DFT results

4H-carborundum, C(Si)-Ti(Si) complex, 4H polytype, charge -1, C1 symmetry, local vibrational mode: the 5th highest of 5, in a phonon gap / DFT (r2SCAN) / fractional contribution to the mode kinetic energy from one C neighbor 1.70 Å from the defect's C: 0.35 / fractional contribution to the mode kinetic energy from one C neighbor 1.69 Å from the defect's C: 0.22 / kinetic energy distribution (KED) fraction for the C atom in the defect: 0.12 / mode KE fraction on one nearby C: 0.07
HfSiO4 in I41/amd, B on Si's site next to Si on Hf's site, charge -1, Cs symmetry, local vibrational mode: the 2nd highest of 3, mainly a stretch of O-B, in a phonon gap / DFT (r2SCAN) / kinetic energy distribution (KED) fraction for the B atom in the defect: 0.36 / squared amplitude of the normalised mass-weighted eigenvector on one O atom at a distance of 1.53 Å from the defect B: 0.15 / mode kinetic energy fraction on O at 1.45 Å from the defect B atom (higher value of 2 such neighbors): 0.13 / mode kinetic energy fraction on O at 1.45 Å from the defect B atom (lower value of 2 such neighbors): 0.13 / squared amplitude of the normalised mass-weighted eigenvector on one O atom at a distance of 1.57 Å from the defect B: 0.10 / mode KE fraction on one nearby Si: 0.02